| Compound | System | Theory | Remark | Result |
|---|---|---|---|---|
| GaN(10-10) clean surface | neutral Si atom on Ga's site, in-plane supercell area 1.32 nm² | r²SCAN+rVV10 | the reference has a trapped carrier, so it depends on that one's depth | average Si-host bond distance d_avg (surface atomic layer) 1.78 angstrom; bond length averaged over all bonds from a second-atomic-layer Si atom to the host lattice 1.76 angstrom; average Si–host bond length for Si in the third atomic layer 1.77 angstrom; mean length of the Si atom's bonds to the host (in the fourth atomic layer) 1.78 Å; average Si–host bond length for Si in the sixth atomic layer 1.78 angstrom |
| InN(10-10) clean surface | reaction Si (adatom) + In (top layer) → Si (top layer) + In (adatom) (incorporation of an adatom), in-plane supercell area 1.61 nm² | r²SCAN+rVV10 | - | average Si adatom–substrate bond length 2.25 angstrom; d_avg(Si–host) for the bonds of top-layer Si 1.70 angstrom |